Task: estimate the rev-vdW-DF2 result for Ni(PF3)4 adsorbed on Ni-terminated δ-Ni2Si(100) (axes b < a < c) (remark: some starts fell apart, so it may be short-lived).
Answer: longest Ni-P bond length in the adsorbate 2.12 Å and longest F-P bond length in the adsorbate 1.59 Å

Q: What does LDA give for La-doped wurtzite AlN with La on 16.7% of cation sites ((0001) film, equibiaxial strain 0%, one SQS realization (Al40La8N48), single polarization domain) (remark: not checked against measurements)?
A: The C11 is 280 GPa, the C12 is 137 GPa, the C13 is 110 GPa, the C33 is 299 GPa and the C44 is 75 GPa.

Task: estimate the rev-vdW-DF2 result for the band of the Si-H stretch of SiH bonded to four Si (one mode per cell) at the reacting site after the step SnH4(g) → SnH3* + H* (at an adatom and the nearest rest atom (bare Si and bare Si)) on clean Si(111)-2×2 with adatoms (in-plane cell area of 1.5 nm²) (remark: the product may have lower forms).
Answer: harmonic vibrational frequency 2042 1/cm

Task: estimate the PBEsol result for Lu-doped wurtzite Al0.83Sc0.17N with Lu on 4.17% of cation sites (unstressed, disorder represented by a single Al38Sc8Lu2N48 quasirandom cell) (remark: not checked against measurements).
Answer: lattice parameter a 3.211 Å and c 5.021 Å

Q: What does LAK on r2SCAN geometries give for an O atom (bonded to 3 In; 3.10 Å from the defect) at interstitial H (charge -1; as a hydroxyl; nearest metals In at 2.6 Å, In at 2.7 Å, In at 2.8 Å, In at 2.9 Å and In at 2.9 Å) in amorphous In-Zn-O with In:Zn = 5:1 (remark: such values missed their lab check; a learned potential made the glass; it may ionize in a larger cell; metals trap two of the electrons, and in HSE06 such forms are almost never as stable as charge +1; includes a lasting rearrangement of the glass)?
A: The electric quadrupole coupling constant C_Q of the O-17 nucleus is 3.86 MHz.

Q: What does HSE06-D3(BJ)//r2SCAN+rVV10 give for the reaction CF3C2H4SH → C3H4F3S* + H* (by S-H scission, opening one of the surface's Si-N bonds) on a-Si3N4 with 4.3 NH2/nm² and 4.3 NH/nm² (A = 1.16 nm² per cell) (remark: not checked against measurements; its edge-sharing tetrahedra may be unusually reactive; one patch of a glass that a learned potential made; the slab has a lower form)?
A: The final-state energy with products adsorbed, relative to reactants at infinite separation is -0.61 eV.

Task: estimate the ωB97M-V/SMD//B3LYP-D4 result for F⁻-induced Si–Si bond scission in the silicon model cluster Si(SiH3)2(OH)–SiH3 in water (3 additional explicit H₂O, etchant at 1 mol L⁻¹, associative reaction path) (remark: this method missed its lab check).
Answer: electronic energy of the pre-reaction complex with respect to the separated reactants -47.4 kJ/mol, electronic energy ΔE of the first TS (formation of the silicon-fluorine bond) with the isolated reactants as zero -27.4 kJ/mol, ΔE_elec of the intermediate (adduct) vs. separated reactants -34.2 kJ/mol, electronic energy of the second transition state relative to the separated reactants (Si-Si breaks and H transfer) 9.1 kJ/mol and ΔE_elec of the product complex vs. separated reactants -112.8 kJ/mol

Q: What does scalar-relativistic r2SCAN give for a single gas-phase pair of neutral Sb and Tl atoms (lowest-energy state found, μ > 0 for Tl(δ+) polarity)?
A: The μ at 0.9 Å separation is -0.19 D, the μ at 1 Å separation is -1.75 D, the μ at 1.1 Å separation is -0.88 D, the μ at 1.2 Å separation is -0.16 D, the μ at 1.3 Å separation is 0.35 D and the μ at 1.4 Å separation is 0.70 D.

Q: What does PBEsol give for polar orthorhombic (Pca21) HfO2 with Ti on 6.25% of the cation sites ((001) film at +2% biaxial strain, one quasi-random Hf30Ti2O64 cell, single domain, axis 1 the long one and 3 along the polarization as counted from fluorite) (remark: not checked against measurements)?
A: The piezoelectric stress coefficient e33 is -2.13 C/m2, the piezoelectric stress coefficient e31 is -3.61 C/m2, the piezoelectric stress coefficient e32 is -2.11 C/m2, the piezoelectric stress coefficient e15 is -0.73 C/m2 and the piezoelectric stress coefficient e24 is 0.48 C/m2.

Task: estimate the rev-vdW-DF2//r2SCAN+rVV10 result for the reaction H2O(g) → OH* + H* (dissociative adsorption) at two bonded surface atoms (bare Ge and bare Ge) on otherwise H-passivated Ge(110) surface (A = 1.36 nm² per surface cell) (remark: r2SCAN+rVV10 missed its lab check on barriers).
Answer: barrier height referenced to the adsorbed state 1.18 eV, transition state energy with respect to the isolated reactants 0.59 eV and barrier for the reverse reaction 1.63 eV

Task: estimate the LDA result for perovskite BaTiO3 with 4 Zr for Ti in 8 formula units (one quasi-random cell, stress-free, space group Cc, pseudocubic axes a ≤ b ≤ c, single domain at 0 K and fixed strain) (remark: the same calculation in r2SCAN+rVV10 missed its lab check; the cell is polar, so this may be a frozen ferroelectric's response).
Answer: isotropic average of the static dielectric tensor 80.0, static dielectric constant along a 70.8, static dielectric tensor component εbb 84.6 and static permittivity εc 84.6

Q: What does rev-vdW-DF2//r2SCAN+rVV10 give for the reaction H2 → H* + H* (dissociative adsorption) on O-precovered Ru(0001) (0.25 ML, hcp hollows, 2×2 overlayer) (A = 1.01 nm² per surface cell) (remark: r2SCAN+rVV10 missed its lab check on barriers)?
A: The barrier height referenced to the adsorbed state is 0.10 eV, the transition state energy with respect to the isolated reactants is -0.44 eV and the barrier for the reverse reaction is 0.12 eV.

Q: What does RPBE//rev-vdW-DF2 give for the reaction SiH2Cl2* → SiH2Cl* + Cl* on Si-terminated tetragonal WSi2(112) (remark: not checked against measurements)?
A: The energy of reaction with all species adsorbed separately is -1.24 eV.

Task: estimate the transition-state theory with Eckart tunneling on ωB97M-V//ωB97X-D3(BJ) result for the gas-phase oxygen transfer OsO4 + CO → OsO3 + CO2 (remark: this method missed its lab check on rates; spin-contaminated).
Answer: log10 of the per-collision reaction probability at 100 °C in the high-pressure limit -26.9, log10 of the per-collision reaction probability at 200 °C in the high-pressure limit -21.9, log10 of the per-collision reaction probability at 300 °C in the high-pressure limit -18.6 and log10 of the per-collision reaction probability at 400 °C in the high-pressure limit -16.2

Q: What does ωB97X-D3(BJ) give for gaseous ZrCp2Cl⁺ (singlet, cation of: chlorobis(cyclopentadienyl)zirconium)?
A: The net Hirshfeld charge on the Zr atom is 0.67 e, the Hirshfeld (stockholder) charge per cyclopentadienyl fragment is 0.25 e and the net Hirshfeld charge on the Cl atom is -0.17 e.

Task: estimate the ωB97X-D3(BJ) result for gaseous MoF2Cl2⁺ (doublet, cation of: dichlorodifluoromolybdenum).
Answer: zero-point energy 0.215 eV, lowest harmonic vibrational frequency 117 1/cm and highest vibrational frequency in the harmonic approximation 827 1/cm

Q: What does PBEsol give for perovskite SrTiO3 with 1 La for Sr and 1 Na for Sr in 4 formula units (lowest arrangement found, stress-free, space group P1, pseudocubic axes a ≤ b ≤ c, single domain at 0 K and fixed strain) (remark: the same calculation in r2SCAN+rVV10 missed its lab check; functionals disagree on how polar it is; the soft mode is very sensitive to the pseudopotentials; seems to include a switch that may be irreversible; the cell is polar, so this may be a frozen ferroelectric's response; omits the quantum motion that keeps real SrTiO3 non-polar)?
A: The εr along b between E = −1 and +1 MV/cm is 223, the polarisation response to a 1 MV/cm field along b, in the less polarisable sense is 16.47 μC cm⁻², the Wst (1 MV/cm, E ∥ b, stiffer sense) is 5.49 J/cm³, the P_ind along b at 1 MV/cm (softer field polarity) is 22.91 μC cm⁻² and the stored energy density ∫E dP from 0 to 1 MV/cm along b, on the softer side of the P–E curve is 5.99 J/cm³.

Task: estimate the HSE06+rVV10 on r2SCAN+rVV10 geometries result for isolated Pb atom on defective free-standing ML 1H-MoS2 (one V_S, upper S sublayer) (remark: not checked against measurements; assumes that the spin changes freely).
Answer: through-layer migration barrier for an atom landing on the upper face, relative to its landing site 7.71 eV and penetration barrier from below, relative to the landing site 5.86 eV

Task: estimate the r2SCAN+rVV10 result for the reaction H* + H* → H2(g) (recombinative desorption) at neighbouring atoms of two dimers in one row (Si-H and Si-H) on otherwise clean silicon(001)-2×1 with one germanium atom in the nearest like top site not bonded to the site (A = 2.36 nm² per surface cell) (remark: not checked against measurements; a bare dimer is flat rather than buckled in some state).
Answer: reaction energy including product desorption 1.95 eV and surface reaction energy excluding product desorption 2.12 eV

Q: What does r2SCAN-D4//PBE0-D3(BJ) give for the gas-phase reaction Hf(MeCp)2Me(OMe) + NH3 → Hf(MeCp)2Me(NH2) + MeOH (remark: not checked against measurements)?
A: The ΔH(298 K) of reaction is 64.7 kJ/mol.

Task: estimate the scalar-relativistic PBE0 result for a single gas-phase pair of neutral Ni and Nb atoms (lowest-energy state found, with respect to the isolated atoms) (remark: not checked against measurements).
Answer: interaction potential at an internuclear distance of 1.2 Å 37.04 eV, interaction potential at an internuclear distance of 1.3 Å 21.43 eV, interaction potential at an internuclear distance of 1.4 Å 11.99 eV, interaction potential at an internuclear distance of 1.5 Å 6.314 eV, interaction potential at an internuclear distance of 1.6 Å 2.926 eV and interaction potential at an internuclear distance of 1.8 Å -0.351 eV

Task: estimate the r2SCAN+rVV10 result for the 180° ferroelectric domain wall parallel to (010) in the polar orthorhombic (Pca2_1) phase of HfO2 (reversed tetragonal pattern, in-register polar layers, locally Pbca, under -1% biaxial strain across the polar axis) (remark: not checked against measurements).
Answer: wall energy -58.6 mJ/m², barrier to translate the whole wall by one step with each O remaining in its original cation tetrahedron 563.0 mJ/m², 0 K critical field Ec for uniform domain wall translation without oxygen leaving its cation tetrahedron 34 MV/cm, difference in polarization between the two sides of the wall, O staying in its cation tetrahedron 114.3 μC cm⁻² and interfacial expansion normal to the DW -3 pm

Task: estimate the r2SCAN+rVV10 result for polar orthorhombic (Pca21) ZrO2 with Sc on 6.25% of the cation sites and compensating vacancies on 1.56% of the O sites (clamped to the polar phase's (111) plane at +3% biaxial strain, in its own lowest orientation, one quasi-random Zr30Sc2O63 cell) (remark: not checked against measurements; the polar phase is strongly distorted; the best-oriented polar phase is strongly distorted).
Answer: relative energy (polar Pca2_1 film = 0) 0.0 meV per formula unit

Task: estimate the PBEsol in Quantum ESPRESSO on r2SCAN+rVV10 geometries result for a freestanding (001)-oriented brookite (Pbca) TiO2 film 6 cation layers thick (Miller indices referred to a 9.2 × 5.4 × 5.1 Å cell, under +2% biaxial strain, clean surfaces) (remark: not checked against measurements).
Answer: surface energy per unit area (mean of both faces, relative to the equally strained crystal) 0.96 J m⁻²

Q: What does r2SCAN give for an O atom (bonded to 2 In and 1 Ga; 3.88 Å from the defect) at interstitial H (charge -1; as H on metal; nearest metals Zn at 1.8 Å, In at 1.8 Å, Ga at 2.5 Å, Ga at 3.1 Å and In at 3.2 Å) in amorphous In-Ga-Zn oxide (In:Ga:Zn = 2:2:1) (remark: not checked against measurements; a learned potential made the glass; usually not the lowest form at this charge; without the cell's charged background, about 0.2 eV higher per unit of positive charge; with the core hole its sign may differ)?
A: The initial-state oxygen 1s core-electron binding energy minus its mean value in the film without defects is -0.18 eV and the O 1s binding energy shift without final-state effects, relative to the same atom in the absence of the defect is -0.04 eV.

Q: What does r2SCAN with a full core hole give for an O atom (of a hydroxyl; neighbours In at 2.16 Å (which has 5 O), In at 2.33 Å (5 O), In at 2.34 Å (6 O); H at 0.967 Å; 0.97 Å from the defect) at interstitial H (charge +1; as a hydroxyl; nearest metals In at 2.7 Å, In at 2.7 Å, In at 2.7 Å, In at 2.8 Å and In at 2.9 Å) in amorphous In2O3 (1 eV broadening, energy scale calibrated to ZnO's measured peak) (remark: not checked against measurements; a learned potential made the glass)?
A: The X-ray absorption cross-section σ at O K-edge peak 1 of 2 is 1.23 Mb and the O K-edge XANES peak height (absolute cross section, 2nd of 2 peaks) is 0.95 Mb.

Q: What does r2SCAN+rVV10 give for the reaction HfCp(NMe2)3 → C11H22HfN3* + H* (by C-H scission; HfCp(NMe2)3 = (cyclopentadienyl)tris(dimethylamido)hafnium) at a full inhibitor layer of benzotriazole (bound by benzotriazole → C6H4N3* + ½ H2; 4.7 per nm²), less one molecule per cell, on clean (111) surface of copper (A = 1.48 nm² per cell) (remark: the inhibitors move aside, over an unknown barrier)?
A: The reacting C···H separation at the transition state is 1.75 Å, the reacting H···Cu separation at the transition state is 1.76 Å and the reacting C···Cu separation at the transition state is 3.33 Å.

Task: estimate the r2SCAN ΔSCF on r2SCAN+rVV10 geometries result for a C atom (bonded to H, 2 C and Ru; one of 4 alike) of intact adsorbed Ru(EtCp)2 on pristine molybdenum (110) substrate (adsorbate coverage of 0.89 per nm²) (remark: its lab check passed, but had no case like this; partly dissociated, with a bond stretched by over 18%).
Answer: C 1s binding energy (referenced to the Fermi level, calibrated to one measured line) 284.41 eV

Q: What does r2SCAN on r2SCAN+rVV10 geometries give for an N atom (bonded to 2 C and Sn, and to Ru of the surface; one of 2 alike) of intact adsorbed Sn(NMe2)4 on RuAl(110) (clean surface) (adsorbate coverage of 1.00 per nm²) (remark: partly dissociated, with a bond stretched by over 18%; at best metastable, as a reacted form is lower)?
A: The Bader effective charge of nitrogen in the ground state is -1.17 e, the Q_Bader of N (final state, incl. core-hole charge) is -1.18 e and the core-hole-induced increase in the adsorbate's Bader electron count (overestimates CT) is 0.73.

Task: estimate the rev-vdW-DF2 result for I_P in free-standing monolayer phosphorene (remark: such values missed their lab check).
Answer: (0/1-) defect level above the top of the valence band 1.12 eV, (0/1-) defect level below the bottom of the conduction band -0.33 eV and Fermi-level position of the 0/-1 charge-state transition, with the vacuum level as zero -4.04 eV

Task: estimate the r2SCAN result for nitrogen impurity at the CSL Σ3 (112)[1-10] symmetric tilt boundary in face-centred cubic rhodium (interstitial site of lowest energy, 1 impurity atom per 0.71 nm²) (remark: this method missed its lab check).
Answer: segregation energy from interstitial solution in bulk rhodium (negative when the solute is bound) -0.79 eV

Q: What does optB88-vdW//rev-vdW-DF2 give for SiH3SiH2SiH2 adsorbed on the Si-terminated TiSi(210) surface (b < c < a) (remark: the same calculation in rev-vdW-DF2 missed its lab check; an adsorbate has partly split)?
A: The formation energy w.r.t. SiH4(g) + H2(g) is -2.04 eV.